{"compound": "InAlAs2", "space_group": "#156", "system": "-3% (11-20) biaxial strain, out-of-plane dimension fixed", "method": "DD-RSH-CAM", "computed direct band gap [eV]": 1.677}
{"compound": "C10H6Cl2N2S2", "space_group": "#2", "system": "at 3 GPa", "method": "HSE06+D3", "computed electronic band gap [eV]": 3.12}
{"compound": "YLuCu2Te4", "space_group": "P2/m", "method": "HSE", "computed electronic band gap [eV]": 0.88}
{"compound": "LuCo2Ni", "space_group": "#123", "method": "mTASK", "average DOS within approximately ±0.2 eV of the Fermi level [states/eV per atom]": 0.564, "average Fermi velocity [10⁵ m/s]": 3.414, "spin polarization P close to the Fermi level [%]": -83.45, "maximum local spin moment [μ_B]": 1.663}
{"compound": "Sn3TeS3Se2", "space_group": "P3m1", "method": "HSE06+D3(BJ)", "average DOS within approximately ±0.2 eV of the Fermi level [states/eV per atom]": 0.098}
{"compound": "SrAuTeF", "space_group": "P4/nmm", "method": "GGA-PBEsol", "remark": "without LO-TO splitting", "ω_max(Γ) [1/cm]": 247}
{"compound": "W3MoN4", "space_group": "#42", "method": "PET-OMAD-S (machine-learned potential)", "formation energy from the elements [eV/atom]": -0.36}
{"compound": "Mn2Pt3Ni2", "space_group": "R3m", "method": "MACE-MPA-0 (machine-learned potential)", "formation energy from the elements [eV/atom]": -0.08}
{"compound": "Sc5Sb", "space_group": "#65", "system": "at 1 GPa", "method": "GGA-PBEsol", "average DOS within approximately ±0.2 eV of the Fermi level [states/eV per atom]": 1.509}
{"compound": "C4H16B5NO11", "space_group": "#1", "system": "+1.5% (001) biaxial strain", "method": "HSE06+D3", "computed electronic band gap [eV]": 7.19}
{"compound": "Ru2PO5", "space_group": "#141", "system": "fixed Fe2PO5 cell", "method": "r²SCAN", "optical constant k at λ = 589 nm": 0.599, "optical constant n at 193 nm": 2.363, "optical constant k at λ = 193 nm": 0.730}
{"compound": "ZrNb3FeN5", "space_group": "#44", "method": "WC", "total magnetic moment per atom [μB per atom]": 0.25}